La2Fe6Co6P7 in P-6 | DFT-r2SCAN | formation energy: -0.58 eV per atom